Calculated properties

1. Ag<sub>5</sub>F<sub>8</sub>In [I-4], neutral interstitial O atom, 28 atoms per supercell, pure elements as reference: WC (remark: doubtful: it includes the strain energy of another functional's geometry) E<sub>form</sub> 1.7 eV
2. AgCl<sub>6</sub>KRu [P312], neutral interstitial He atom, 27 atoms per supercell, pure elements as reference: r2SCAN+rVV10 E<sub>form</sub> 0.0 eV
3. Ba<sub>2</sub>Cl<sub>2</sub>O<sub>2</sub>Zn [C2/m], neutral missing O atom, 28 atoms per supercell, pure elements as reference: DFT-HSE06 E<sub>form</sub> 4.3 eV
4. CoInRhSc [F-43m], neutral Sc antisite on the Rh site, 32 atoms per supercell, pure elements as reference: DFT-PBEsol E<sub>form</sub> 1.8 eV
5. SrBi2O6 [P63/mcm], neutral Bi vacancy, 36-atom cell, from the pure elements: optB86b-vdW (remark: doubtful: it includes the strain energy of another functional's geometry) E<sub>form</sub> 10.7 eV
6. Mg<sub>2</sub>RhSi [P6<sub>3</sub>/mmc], neutral missing Rh atom, 32 atoms per supercell, pure elements as reference: PET-MAD-S 1.6 (machine-learned potential) E<sub>form</sub> 3.4 eV
7. SSe<sub>2</sub>Zn<sub>3</sub> [P3m1], neutral missing Zn atom (site 4 of 6), 36 atoms per supercell, pure elements as reference: DFT-PBEsol E<sub>form</sub> 3.8 eV
8. TiMo4S8Se2, neutral S vacancy (site 2 of 8) in a sheet, 30-atom cell, from the pure elements: PET-MAD-S 1.6 (machine-learned potential) E<sub>form</sub> 2.9 eV
9. CrW<sub>8</sub> [I4/mmm], neutral Cr antisite on the W site (14-fold site), 27-atom supercell, W-rich conditions: PET-MAD-S 1.6 (machine-learned potential) E<sub>form</sub> 0.1 eV
10. B<sub>2</sub>PTa<sub>5</sub> [Fmmm], neutral missing Ta atom (9-fold site), 32 atoms per supercell, pure elements as reference: DFT-PBEsol E<sub>form</sub> 4.5 eV
11. C<sub>2</sub>N<sub>2</sub>NbTa<sub>3</sub> [P3m1], neutral missing N atom (next to 1 Nb and 3 Ta), 32 atoms per supercell, pure elements as reference: DFT (LDA) (remark: doubtful: it includes the strain energy of another functional's geometry) E<sub>form</sub> 3.6 eV
12. Ba2Pt3PdGa4 [C222], neutral Ga vacancy (site 2 of 3), 30-atom cell, from the pure elements: PET-MAD-S 1.6 (machine-learned potential) E<sub>form</sub> 1.5 eV
13. GaMnPd<sub>2</sub> [P4/mmm], neutral missing Mn atom, 32 atoms per supercell, pure elements as reference: DFT-r2SCAN E<sub>form</sub> 1.0 eV
14. MoS<sub>6</sub>Se<sub>2</sub>W<sub>3</sub> [P-6m2], neutral Se antisite on the S site (site 3 of 3), 36 atoms per supercell, pure elements as reference: r2SCAN+rVV10 E<sub>form</sub> 0.5 eV
15. Al<sub>2</sub>GaZr [I4/mmm], neutral Al antisite on the Zr site, 36 atoms per supercell, pure elements as reference: PET-OMAD-S (machine-learned potential) E<sub>form</sub> 2.7 eV
16. Pd5Cu4 [I4/mmm], neutral Pd vacancy (next to 6 Cu and 6 Pd), 27-atom cell, Cu-rich: DFT-r2SCAN E<sub>form</sub> 1.1 eV
17. Ca<sub>2</sub>Se<sub>4</sub>SrY [P2/m], neutral Sr antisite on the Ca site (site 2 of 2), 32 atoms per supercell, pure elements as reference: rev-vdW-DF2 E<sub>form</sub> 0.2 eV
18. Al<sub>2</sub>NY<sub>6</sub> [Fm-3m], neutral interstitial H atom, 36 atoms per supercell, pure elements as reference: r2SCAN+D3(BJ) E<sub>form</sub> -1.0 eV
19. In4Ga3P2As5 [R3m], neutral In vacancy (site 3 of 4), 42-atom cell, from the pure elements: DFT-r2SCAN (remark: doubtful) E<sub>form</sub> 3.3 eV
20. BiMgPd<sub>5</sub> [P4/mmm], neutral missing Pd atom (10-fold site), 28 atoms per supercell, pure elements as reference: PET-OMAD-S (machine-learned potential) E<sub>form</sub> 1.2 eV
21. C<sub>4</sub>NbTi<sub>2</sub>W [R-3m], neutral missing Nb atom, 32 atoms per supercell, pure elements as reference: MACE-MPA-0 (machine-learned potential) E<sub>form</sub> 5.7 eV
22. Pb<sub>2</sub>STe [P-1], neutral missing S atom, 32 atoms per supercell, pure elements as reference: DFT (LDA) (remark: doubtful: it includes the strain energy of another functional's geometry) E<sub>form</sub> 2.1 eV
23. In<sub>6</sub>Pd [P4/mmm], neutral In self-interstitial, 28-atom supercell, Pd-rich conditions: DFT-PBEsol E<sub>form</sub> 0.7 eV
24. Pd<sub>13</sub>Pt<sub>3</sub> [Amm2], neutral Pt antisite on the Pd site (site 7 of 7), 32-atom supercell, Pt-rich conditions: SOGGA11 (remark: doubtful: it includes the strain energy of another functional's geometry) E<sub>form</sub> -0.1 eV
25. GaRh<sub>2</sub>SiY [P4/nmm], neutral missing Y atom, 30 atoms per supercell, pure elements as reference: DFT-HSE06 (remark: doubtful: it includes the strain energy of another functional's geometry) E<sub>form</sub> 4.2 eV
26. InPt<sub>3</sub> [P6<sub>3</sub>/mmc], neutral missing In atom, 24-atom supercell, In-rich conditions: DFT-r2SCAN E<sub>form</sub> 3.3 eV
27. PbS<sub>4</sub>Tl<sub>2</sub>Zr [C2/c], neutral interstitial H atom, 32 atoms per supercell, pure elements as reference: N12 (remark: doubtful: it includes the strain energy of another functional's geometry) E<sub>form</sub> 1.5 eV
28. Ag<sub>2</sub>La<sub>4</sub>O [I4/mmm], neutral La antisite on the Ag site, 35 atoms per supercell, pure elements as reference: DFT-PBEsol E<sub>form</sub> 1.3 eV
29. C<sub>2</sub>NOZr<sub>4</sub> [R-3m], neutral interstitial H atom, 32 atoms per supercell, pure elements as reference: r2SCAN+D3(BJ) E<sub>form</sub> 0.6 eV
30. Ag2ZnCl4 [I-4], neutral Ag vacancy (site 1 of 2), 35-atom cell, from the pure elements: DFT-r2SCAN E<sub>form</sub> 1.4 eV
31. MgWPd6 [P4/mmm], neutral Pd-on-W antisite, 32-atom cell, from the pure elements: DFT-PBEsol E<sub>form</sub> 0.3 eV
32. Ga<sub>8</sub>Pt<sub>6</sub>Si [R-3], neutral missing Pt atom, 30 atoms per supercell, pure elements as reference: DFT-PBEsol E<sub>form</sub> 1.9 eV